trigonal Al<sub>2</sub>MgSrGe<sub>2</sub> [P-3m1] by SCAN -> formation energy -0.32 eV per atom
Mg2Si2GeO8 [C2] by r²SCAN -> formation energy -2.68 eV per atom
Cs<sub>2</sub>LiScCl<sub>6</sub> [P-3m1] by GGA-PBEsol -> formation energy -2.16 eV per atom
tetragonal AlZnMg [I4mm] by HSE -> formation energy 0.01 eV per atom
orthorhombic NbTa<sub>2</sub>ZrB<sub>4</sub> [Pmm2] by rev-vdW-DF2 (remark: doubtful: it includes the strain energy of another functional's geometry) -> formation energy -0.81 eV per atom
Al7P4Sb2As [P1] by r²SCAN -> formation energy -0.56 eV per atom
orthorhombic Cu<sub>5</sub>Cr [Cmmm] by r²SCAN -> formation energy 0.10 eV per atom
trigonal HgMn<sub>2</sub>Mg<sub>3</sub>Te<sub>6</sub> [P3m1] by GGA-PBEsol (remark: not the ground state) -> formation energy -0.39 eV per atom